amorphous SiO2 with 4.1 OH per nm², reaction [C11H19O2]* + HfCl4 → Cl* + [C11H19O2]HfCl3 at a full inhibitor layer of 2,2,6,6-tetramethyl-3,5-heptanedione (enol) (bound by Hthd + OH* → C11H19O2* + H2O; 1.4 per nm²), 1.45 nm² cell | optB88-vdW//r²SCAN+rVV10 (remark: not checked against measurements; an unconfirmed saddle; one patch of a glass that a learned potential made; the reference layer relaxed to a lower form; the slab has a lower form) | transition-state energy referenced to the reactants at infinite separation: 1.20 eV | surface reaction barrier starting from the adsorbed state: 2.29 eV
bare Mo(110) surface, reaction [C4H7O]* + Mo(NtBu)2(NMe2)2 → NMe2* + [C4H7O]Mo(NtBu)2(NMe2)* (Mo(NtBu)2(NMe2)2 = bis(tert-butylimido)bis(dimethylamido)molybdenum) at a full inhibitor layer of butanal (bound by butanal → C4H7O* + ½ H2; 5.9 per nm²), 1.54 nm² periodic slab model | rev-vdW-DF2//r²SCAN+rVV10 (remark: not checked against measurements; a structure isn't fully relaxed; from a constrained structure, not a true saddle) | transition-state energy referenced to the reactants at infinite separation: 5.77 eV | surface reaction barrier starting from the adsorbed state: 6.38 eV
wurtzite-type CoO(0001) surface with a bridging OH coverage of 5.7 nm⁻² (model of the native oxide of Co), reaction Ru(EtCp)2 → C14H17Ru* + H* (by C-H scission, and then H2O leaves to the gas; Ru(EtCp)2 = bis(ethylcyclopentadienyl)ruthenium) at a full inhibitor layer of aniline (bound by aniline + OH* → C6H6N* + H2O; 3.6 per nm²), less one molecule per cell,, 1.40 nm² periodic slab model | r²SCAN+rVV10 (remark: not checked against measurements; an unconfirmed saddle; the reference layer relaxed to a lower form) | transition-state energy referenced to the reactants at infinite separation: 0.86 eV | surface reaction barrier starting from the adsorbed state: 1.95 eV | change in transition-state energy on inhibition, inhibited minus uninhibited, most favourable site on each surface: 0.76 eV
amorphous Si3N4 with 4.3 NH2 and 4.3 NH per nm², reaction N-H* + HfCl4 → N-HfCl3* + HCl at a full inhibitor layer of 1,2-ethanedithiol (bound by ethanedithiol + NH2* → C2H5S2* + NH3; 3.4 per nm²), less one molecule per cell,, 1.16 nm² cell | r²SCAN+rVV10 (remark: not checked against measurements; a lower path may exist; an unconfirmed saddle; its edge-sharing tetrahedra may be unusually reactive; one patch of a glass that a learned potential made; the reference layer relaxed to a lower form; the slab has a lower form) | transition-state energy referenced to the reactants at infinite separation: 0.39 eV | surface reaction barrier starting from the adsorbed state: 1.63 eV | change in transition-state energy on inhibition, inhibited minus uninhibited, most favourable site on each surface: 1.68 eV
bare Cu(111) surface, reaction Ru(EtCp)2 → C14H17Ru* + H* (by C-H scission; Ru(EtCp)2 = bis(ethylcyclopentadienyl)ruthenium) at a full inhibitor layer of butylphosphonic acid (bound by BuPO3H2 → PC4H10O3* + ½ H2; 5.4 per nm²), 1.48 nm² periodic slab model | r²SCAN+rVV10 (remark: not checked against measurements; a surface atom is drawn up, over an unknown barrier; from a constrained structure, not a true saddle) | transition-state energy referenced to the reactants at infinite separation: 3.35 eV | surface reaction barrier starting from the adsorbed state: 3.95 eV | change in transition-state energy on inhibition, inhibited minus uninhibited, most favourable site on each surface: 3.39 eV
P2O5-SiO2 glass with an atomic ratio Si:P of 8:1 (model composition Si32P4O74), reaction Si-O + H2 → Si-H + H-O of one molecule with one Si-O bond, one representative site, d(Si–O) = 1.62 Å, ∠Si–O–Si = 137°, attacked Si bound to 4 O, leaving O to 2 Si | PBE0-D3(BJ) on r²SCAN+rVV10 geometries (remark: barely checked against measurements; the glass is a bond-switching model; probably about 0.2 eV too low, to judge by coupled cluster on molecules) | transition state energy ETS (referenced to the free gas and pristine glass): 2.65 eV | ΔE‡ relative to the molecule's lowest minimum beside the bond: 2.62 eV
amorphous HfO2 with 6.7 OH per nm², reaction [C2H3O2]* + Hf(MeCp)2Me(OMe) → Me* + [C2H3O2]Hf(MeCp)2(OMe)* (Hf(MeCp)2Me(OMe) = methoxo(methyl)bis(methylcyclopentadienyl)hafnium) at a full inhibitor layer of acetic acid (bound by AcOH + OH* → C2H3O2* + H2O; 6.7 per nm²), 1.19 nm² cell | optB88-vdW//r²SCAN+rVV10 (remark: not checked against measurements; one patch of a glass that a learned potential made; other bonds change too) | transition-state energy referenced to the reactants at infinite separation: 0.82 eV | surface reaction barrier starting from the adsorbed state: 1.97 eV | reaction energy from the separated reactants to the adsorbed products: 0.65 eV
bare W(110) surface, reaction HfCp(NMe2)3 → C11H22HfN3* + H* (by C-H scission; HfCp(NMe2)3 = (cyclopentadienyl)tris(dimethylamido)hafnium) at a full inhibitor layer of benzenethiol (bound by PhSH → C6H5* + S* + ½ H2; 2.0 per nm²), 1.48 nm² periodic slab model | rev-vdW-DF2//r²SCAN+rVV10 (remark: not checked against measurements) | transition-state energy referenced to the reactants at infinite separation: -0.18 eV | surface reaction barrier starting from the adsorbed state: 0.71 eV | change in transition-state energy on inhibition, inhibited minus uninhibited, most favourable site on each surface: 2.49 eV